First-principles data

triclinic F12 Li3 Na1 V2 [P1]
functional: r²SCAN
largest on-site spin moment: 0.960 Bohr magnetons

Sc2AlN3 [I4/mmm], -1.2% biaxial strain in the (110) plane
functional: PET-OMat-S+D3(BJ) (machine-learned potential)
remark: without LO-TO splitting
ω_max(Γ): 752 cm^-1

rhombohedral Ga1 In1 O3 [R32], (0001) in-plane biaxial strain of -0.75%
functional: GGA-PBE
electron effective mass m*: 0.17 m0

HfTi3C4 [P-43m]
functional: PET-OMAD-S (machine-learned potential)
remark: without LO-TO splitting
ω_max(Γ): 681 cm^-1

monoclinic Cu7 In1 O4 [C2/m]
functional: r²SCAN
electron effective mass m*: 0.19 m0

orthorhombic Ba3 O9 Ti2 Zr1 [Cmmm], ε = +3% along [100], all other strain components zero
functional: GGA-PBE
strain energy: 10.07 meV atom⁻¹
longitudinal stress in uniaxial tension (+) or compression (−): 7.983 GPa

Ge4STeSe2 [Pm], -1.5% biaxial strain in the (001) plane
functional: PBE0@PBE
calculated band gap E_g: 1.6 eV

trigonal As6 Ge1 Mg3 Si2 [P31m]
functional: r²SCAN
V/N: 24 Å3/atom